First-principles data

[r2SCAN] rhombohedral MgCdSn₂O₆ (space group #146): electronic permittivity by r2SCAN = 4.10
[HSE06] tetragonal Zn₆SiO₈ (space group #121): net magnetic moment = 0.00 μB/atom